r²SCAN molecular dynamics predicts that the recoil ejection of F from the surface of fluorinated α-Al2O3(1-102), with 8.2 terminal F and 8.2 bridging F per nm² (single trajectory, F bonded to 1 surface Al atom and 0.01 Å lower than the highest atom, given 8.636 eV of kinetic energy along the outward normal, 1.22 nm² supercell, T = 0 K) has a height of the F atom above its initial position at 6 fs of 0.53 angstrom, a height of the F atom above its initial position at 13.19 fs of 1.06 angstrom, a height of the F atom above its initial position at 20.64 fs of 1.50 angstrom, a height of the F atom above its initial position at 32 fs of 2.02 angstrom, a height of the F atom above its initial position at 46.33 fs of 2.54 angstrom and a height of the F atom above its initial position at 63.42 fs of 3.06 angstrom.

ωB97M-V/C-PCM//B3LYP-D4 gives the aqueous reaction SiF3-NHSi(OH)3 + HF2⁻ (Si–N scission, SiN_x cluster model) (1 M etchant, 3 more waters treated explicitly, associative channel) (remark: this method missed its lab check) a TS4 free energy referenced to the infinitely separated reactants (Si–N bond rupture and H transfer, 25 °C) of -40.5 kJ/mol and a relative Gibbs energy of the post-reaction complex (25 °C, separated reactants as zero) of -86.9 kJ/mol.

ωB97M(2)//PBE0-D3(BJ) predicts that the gas-phase reaction SnH3(OEt) → SnH4 + MeCHO (remark: not checked against measurements) has an enthalpy of activation, ΔH‡, at T = 298 K for one step of 219.2 kJ/mol.

r²SCAN-D4//ωB97X-D3(BJ) predicts that the gas-phase dissociative electron attachment e⁻ + Hf(NEtMe)3 → Hf(NEtMe)2⁻ + NEtMe (remark: not checked against measurements) has a thermochemical threshold Eth(0 K) of 3.71 eV.

r²SCAN predicts that a free-standing wire, 0.8 nm across and running along [110], of IrAl in Pm-3m, cubic (16 atoms per unit cell, composition Al8Ir8) (remark: not checked against measurements) has an E − E_bulk per atom at 0 K of 1.192 eV atom⁻¹ and an effective surface energy γ_eff at 0 K (excess energy per nominal area) of 2.86 J/m².

transition-state theory on r²SCAN+rVV10 predicts that the reaction O-H* + MoO2Cl2 → O-MoO2Cl* + HCl on monoclinic HfO2(-111) hydroxylated to 2.3 OH/nm² at terminal sites and 2.3 OH/nm² at bridging sites (at a gas pressure of 10 Pa, in a 1.31 nm² simulation cell) (remark: this method missed its lab check on sticking probabilities; a lower path may exist; with estimated vibrations) has an Arrhenius activation energy of the reaction from the adsorbed state at 250 °C of 0.47 eV, a log10 of the prefactor of the reaction from the adsorbed state in s⁻¹ at 250 °C of 14.2, a log10 of the forward rate constant from the adsorbed state (s⁻¹) at 250 °C of 9.6, a lg(k_rev/s⁻¹), T = 250 °C of 9.1 and a decadic logarithm of the reaction probability per incident molecule at 250 °C of 0.0.

PBE0-D3(BJ) on r²SCAN+rVV10 geometries gives the reaction Hf-O + H2O → Hf-OH + H-O of one molecule with one Hf-O bond in HfSiO4 in the amorphous state (at one typical 1.98 Å bond of the attacked HfO6 unit, leaving O attached to 1 Si and 1 Hf, its other bond at 134° to this one) (remark: a learned potential made the glass) a theoretical band gap at Γ of the host cell before the molecule is added of 6.72 eV and a theoretical supercell band gap at Γ with the unreacted molecule nearby of 6.79 eV.

DD-PBE0 on HSE06 geometries gives an yttrium monovacancy (V_Y) in cubic Y2O3 in Ia-3, cubic (charge 0, spin 1/2, on the Y site with 6 O at a mean 2.28 Å, about C2 symmetry, nucleus: Y with 6 O at 2.23 to 2.35 Å, 5.02 Å from the atom with the most spin, mean of 2 alike) a net spin within the atom's Voronoi cell of 0.001 electrons.